Simulation summary

| Crystal | Symmetry | Case | Functional | Remark | Result |
|---|---|---|---|---|---|
| the gas-phase reaction BMe2(OtBu) → BMe(OtBu) + Me | - | - | ωB97M(2)//PBE0-D3(BJ) | not checked against measurements | ΔH_diss(298 K) of the bond 420.7 kJ/mol |
| silicon at the coincidence-lattice interface of rhodium (111) with the titanium-terminated (111) face of TiN | - | one solute atom per 1.00 nm², matched at 16:13 surface cells, rotated by 13.9°, TiN strained by -0.4% and -0.4% | GGA-PBEsol | the same calculation in r2SCAN missed its lab check; an idealized interface, with no sites tried inside the TiN; the conductor would break within itself first | Rice-Wang ΔW_sep per solute, solute retained on the cleaved TiN surface (< 0 embrittling) 1.05 eV |
| subsurface Cl_i beneath Al/Ni-terminated NiAl(110) | - | 1.4 Cl atoms/nm², most stable site 2.15 to 4.3 Å deep | r2SCAN+rVV10 on rescaled rev-vdW-DF2 geometries | the same calculation in rev-vdW-DF2 missed its lab check on pure metals | absorption energy of chlorine with respect to gaseous HCl minus half a molecule of H₂ (negative values are exothermic) 6.27 eV; energy relative to the Cl adatom 7.41 eV |
| gaseous IrOCl3⁻ | - | doublet, anion of: trichlorooxoiridium | ωB97X-D3(BJ) | a ground state's spin is unsure | d(Ir–O) 1.694 Å; shortest distance from the central iridium atom to a ligand chlorine atom 2.269 Å; largest Ir–Cl separation between centre and ligand 2.331 Å; minimum bond angle θ(Cl–Ir–Cl) 89 °; largest Cl–Ir–Cl bond angle 165 °; smallest ∠(Cl–Ir–O) 95 ° |
| ZrO₂ with the monoclinic P21/c structure and 6.25% cationic substitution by Te | - | stress-free, one quasi-random Zr30Te2O64 cell | HSE | not checked against measurements | ε_∞ (mean) 4.60 |
| loss of SiH₂ from cyclo[C(CH₃)(SiH₂)CHCHCHCH](a) to give MeCp(a) + SiH₂(a) on PtSi (Si-terminated (011) surface, cell edges b < a < c) | - | - | r2SCAN+rVV10//rev-vdW-DF2 | the same calculation in rev-vdW-DF2 missed its lab check | forward barrier E_a,fwd, referenced to the adsorbed reactant 1.22 eV |
| 3C-silicon carbide | F4̄3m | titanium dopant on a silicon site, neutral | r2SCAN + T-matrix and Boltzmann transport | this method missed its lab check; may not be converged in the phonon mesh | κ_ph (T = 300 K, n_def = 1 × 10¹⁷ cm⁻³) 504 W m⁻¹ K⁻¹; κ_lat(300 K) at a defect concentration of 1×10¹⁸ cm⁻³ 495 W m⁻¹ K⁻¹; phonon contribution to the thermal conductivity at room temperature with 1 × 10¹⁹ defects per cm³ 436 W m⁻¹ K⁻¹; lattice thermal conductivity (LTC) with 1 × 10^20 defects/cm^3 at room temperature 282 W m⁻¹ K⁻¹; lattice thermal conductivity at room temperature for a defect concentration of 1 × 10²¹ cm⁻³ 134 W m⁻¹ K⁻¹ |
| atomic H adsorbed on Si(110), with one H on each top Si atom | - | coverage 0.80 per nm² | rev-vdW-DF2//r2SCAN+rVV10 | not checked against measurements; at best metastable, as a reacted form is lower in r2SCAN+rVV10; a bond of the surface opens | binding energy to the surface (negative if bound) -1.05 eV; E_ad referenced to 0.5 H₂ 1.38 eV |
| P at the coincidence interface of Mo(110) with Ta-terminated WC-type TaN(0001) | - | substituting on the most open Mo site, one solute atom per 1.05 nm², matched at 15:14 surface cells, rotated by 0.4°, TaN strained by 1.4% and -0.7% | r²SCAN | not checked against measurements; an idealized interface, with no sites tried inside the TaN | ΔE_seg (bulk Mo substitutional reference, negative = exothermic segregation) -0.39 eV |
| orthorhombic Hf₀.₅Zr₀.₅O₂ slab between the (111) surfaces of two TiN electrodes, with a further 5.6 O atoms per square nanometre | - | O atom (bonded to 3 Ti at 2.10 to 2.40 Å and 2 Zr at 2.17 to 2.32 Å; 2.9 Å from the defect's centre; 1.5 Å outside the electrode's outer plane that the polarization points away from) at F on O's site (1.3 Å outside the electrode's outer plane that the polarization points away from) in a stack | r2SCAN ΔSCF | atoms' shifts narrowly missed their lab check; one small model of the interface; the oxide has a head-to-head domain wall; the oxide's binding energies are probably too high | O 1s core-level binding energy referenced to E_F and calibrated against one experimental peak 531.45 eV |
| reaction CH₃C(O)O* + O* → CH₂C(O)O* + OH* on the Mo(111) surface | - | - | RPBE//rev-vdW-DF2 | - | activation barrier from reactants adsorbed at infinite separation 0.65 eV |
| amorphous TiO2 with 4.1 OH per nm² | - | tetrakis(dimethylamido)hafnium adsorbed on a full inhibitor layer of acetic acid (bound by AcOH + OH* → C2H3O2* + H2O; 4.1 per nm²), 1.46 nm² cell | r2SCAN+rVV10 | one patch of a glass that a learned potential made | minimum Hf(molecule)–O(inhibitor) distance 2.55 Å; Hf height of the precursor above the pristine layer's top heavy atom 0.1 Å; net molecular charge in the adsorbed state (Bader partitioning) 0.07 e |
| elementary step MoO₂(NH₂)Cl₂* → MoO₂(HCl)(NH)Cl* on β-Mo₂N(001) with Mo/N termination | - | - | harmonic transition-state theory on RPBE//rev-vdW-DF2 | - | log10(k_f/s⁻¹) at 200 °C -0.6; log10(k_f/s⁻¹) at 300 °C 1.8; log10(k_f/s⁻¹) at 400 °C 3.5; log10(k_−1/s⁻¹), reverse step, T = 300 °C 11.6 |
| ZrO₂ + 3.12 at.% Ca (cation basis), orthorhombic Pbca, antipolar, with 1.56% of O sites empty to balance the dopant charge | - | clamped to the polar phase's (111) plane at -1% biaxial strain, in its own lowest orientation, one quasi-random Zr31CaO63 cell | GGA-PBEsol | not checked against measurements | shortest cell edge in the pseudocubic setting 5.018 Å; second-longest pseudocubic lattice parameter 5.076 Å; longest pseudocubic lattice constant 5.238 Å |
| gaseous Ru(Me-amd) | - | name: (N,N'-dimethylacetamidinato)ruthenium | ωB97M-V//ωB97X-D3(BJ) | not checked against measurements; a ground state's spin is unsure | ionization energy (adiabatic) 5.75 eV; vertical electron affinity 0.31 eV; EA (adiabatic) 0.45 eV |
| the aqueous oxidation of the Si-H bond of Si(GeH3)(SiH3)2-H (a cluster model of SiGe) by HO2⁻ | - | 3 further explicit waters, etchant at 1 mol/L, multistep oxidation | PBE0-D3(BJ)/SMD//B3LYP-D4 | this method missed its lab check | effective activation Gibbs energy at 25 °C (maximum rise above the lowest preceding minimum, reactants included) 79.2 kJ/mol; log10 of the reaction rate per bond in 1/s from the Eyring equation at 25 °C with 1 M etchant -1.1 |